LaBiAl2O6 [Imm2], +3% uniaxial strain along [100]
functional: HSE06
calculated smallest direct gap: 5.057 eV
energy relative to the unstrained cell: 8.877 meV/atom
uniaxial stress, positive in tension: 8.499 GPa

SrMgAsBr [P4/nmm], at the lattice parameters of BaMgAsBr
functional: optB88-vdW
calculated smallest direct gap: 1.390 eV

Cs3Br2Cl [Cmcm]
functional: DD-r²SCANH
calculated smallest direct gap: 7.502 eV

Hf2P2Se [P-3m1]
functional: HSE06
calculated smallest direct gap: 0.974 eV

MgHgO2 [R-3m]
functional: LDA
calculated smallest direct gap: 2.263 eV

Cu2In2Te3S [C2]
functional: AM05
remark: doubtful: the gap is so narrow that the bands may be crossed or inverted
calculated smallest direct gap: 0.126 eV

BeCu2SiS4 [I-42m], under biaxial strain of +1% in the (100) plane
functional: HSE06
calculated smallest direct gap: 2.841 eV

YAgSe2 [P2/m]
functional: HSE06
calculated smallest direct gap: 2.525 eV

Al2PAsO8 [Cmmm]
functional: HSE06
calculated smallest direct gap: 4.135 eV

Zn2ZrO4 [Fd-3m]
functional: HSE06
calculated smallest direct gap: 4.643 eV

Cd3Zn3SeTe5 [P3m1], under 1 GPa pressure
functional: PBEsol
calculated smallest direct gap: 0.264 eV

BeZn2CdSe4 [P-42m], at the lattice parameters of BeZn2CdS4
functional: PBEsol+U
calculated smallest direct gap: 2.007 eV

LiIn3P2Se2 [P-4m2]
functional: HSE06
calculated smallest direct gap: 1.757 eV

Ga2NP [R3m], under biaxial strain of +1.5% in the (0001) plane
functional: HISS
calculated smallest direct gap: 0.184 eV
energy relative to the unstrained cell: 6.488 meV/atom
mean in-plane stress, positive in tension: 4.104 GPa

Al6PAs2Sb3 [P3m1], +1.5% biaxial strain in the (0001) plane
functional: HSE06
calculated smallest direct gap: 0.895 eV

In2BiSbS6 [Pmn2_1], under biaxial strain of -0.75% in the (100) plane
functional: evGW@r²SCAN
calculated smallest direct gap: 2.632 eV